Calculated properties

In3Zr4SnTe4 (P-4m2)
functional: DFT (r2SCAN)
shear modulus: 55 GPa
Young's modulus: 137 GPa

La3MnN5 (I4/mcm)
functional: DFT (r2SCAN)
calculated band gap: 0.0 eV

hexagonal NbSi2(10-10)/cubic SiGe(110) Schottky contact
functional: r2SCAN+rVV10 with HSE06 band edges
remark: this method failed a lab check: a barrier's change between two metals on one substrate
electron barrier: 0.886 eV
hole barrier: 0.122 eV

cubic Cu3NbS4(110) covered by antifluorite Rh2P(110)
functional: r2SCAN+rVV10
shortest distance across: 2.30 Å

IrGe on InAs(110)
functional: r2SCAN with HSE06 band edges
remark: this method failed a lab check: a barrier's change between two contacts on one III–V crystal; this method failed a lab check: a barrier's change between two nitrides or other such compounds on Si or Ge
electron barrier: -0.320 eV
hole barrier: 0.569 eV

orthorhombic LaGaO3(100) covered by orthorhombic SrRuO3(100)
functional: r2SCAN+rVV10
remark: this method failed a lab check: work of separation
work of separation: 3.28 J/m²

TiO2(101) (I41/amd) covered by monoclinic PbTi3O7(100)
functional: r2SCAN+rVV10
work of separation: 0.893 J/m²
shortest distance across: 1.89 Å
interface dipole: -1.29 eV

KC9 (P-62m)
functional: DFT (r2SCAN)
formation energy: 0.0 eV/atom

B2 HoRh(110)/cubic KCl(100) Schottky contact
functional: r2SCAN+rVV10 with HSE06 band edges
remark: this method failed a lab check: a barrier's change between two metals on one substrate; 4f levels left out
electron barrier: 1.03 eV
hole barrier: 5.57 eV

hexagonal BeO(10-10)/trigonal Rb2PtC2(10-10) junction
functional: r2SCAN+rVV10 with HSE06 band edges
valence offset (film less substrate): -6.05 eV
conduction offset (film less substrate): 2.05 eV

cubic DyH2(111) covered by bcc Mo(110)
functional: r2SCAN+rVV10
work of separation: 2.59 J/m²
shortest distance across: 1.91 Å
contact potential: 1.69 eV

trigonal MgBr2(0001)/rhombohedral NaErS2(0001) junction
functional: r2SCAN+rVV10 with HSE06 band edges
remark: 4f levels left out
valence offset (film less substrate): -4.06 eV
conduction offset (film less substrate): -1.74 eV